First-principles data

RbKHgSb in P$\bar{6}$m2 by revTPSS -> density of states within about 0.2 eV of the Fermi level 0.534 states/eV per atom
LaPt$_{3}$ in Pm$\bar{3}$m by OFR2 -> density of states within about 0.2 eV of the Fermi level 0.579 states/eV per atom, mean Fermi velocity 4.553 10⁵ m/s
CaPdPO$_{6}$ in P312, (0001) in-plane biaxial strain of -1.2% by r2SCAN (remark: doubtful: the average over energy may be far from the value at the Fermi level itself, and can even change the other way) -> density of states within about 0.2 eV of the Fermi level 0.651 states/eV per atom
FeCu$_{2}$Ga in P4/mmm by HSE06 -> density of states within about 0.2 eV of the Fermi level 0.374 states/eV per atom, spin polarisation near the Fermi level -39.03 %, largest spin moment on one atom 3.071 μB
BaSr4Mg4 in I4/mmm by PBEsol (remark: doubtful) -> density of states within about 0.2 eV of the Fermi level 1.101 states/eV per atom
CaCuPH in P6$_{3}$mc by WC -> density of states within about 0.2 eV of the Fermi level 0.416 states/eV per atom
fluorite-type germania by rev-vdW-DF2 -> density of states within about 0.2 eV of the Fermi level 0.116 states/eV per atom
Zr$_{5}$Te$_{4}$ in I4/m, (001) in-plane biaxial strain of -4.5% by optB86b-vdW -> density of states within about 0.2 eV of the Fermi level 0.595 states/eV per atom
NbSn2SSe5 in P3m1, at 1.5 GPa by r2SCAN+D3(BJ) -> density of states within about 0.2 eV of the Fermi level 0.262 states/eV per atom
simple cubic phosphorus by r2SCAN+D3(BJ) -> density of states within about 0.2 eV of the Fermi level 0.290 states/eV per atom, mean Fermi velocity 16.57 10⁵ m/s
TiPd$_{2}$ in I4/mmm, +3% [100] uniaxial strain, lateral dimensions fixed by HSE06 -> density of states within about 0.2 eV of the Fermi level 0.421 states/eV per atom, mean Fermi velocity 4.781 10⁵ m/s
CoRu2Sb in Fm-3m, +3% biaxial strain in the (111) plane, other dimensions held by PBEsol -> density of states within about 0.2 eV of the Fermi level 1.080 states/eV per atom, mean Fermi velocity 2.045 10⁵ m/s, spin polarisation near the Fermi level -46.58 %, largest spin moment on one atom 1.858 μB, magnetocrystalline anisotropy (positive for an easy axis) -0.021 meV/atom, magnetocrystalline anisotropy per volume (positive for an easy axis) -0.227 MJ/m³
SrGa$_{4}$Ge$_{3}$ in P4/mmm by PBEsol -> density of states within about 0.2 eV of the Fermi level 0.410 states/eV per atom
ZrNi$_{2}$Si$_{2}$ in I4/mmm by PBEsol -> density of states within about 0.2 eV of the Fermi level 0.591 states/eV per atom
HfTi5C4 in P3m1, at 4 GPa by r2SCAN -> density of states within about 0.2 eV of the Fermi level 0.293 states/eV per atom
Sc$_{2}$Ni$_{6}$B in Fm$\bar{3}$m by r2SCAN -> density of states within about 0.2 eV of the Fermi level 0.692 states/eV per atom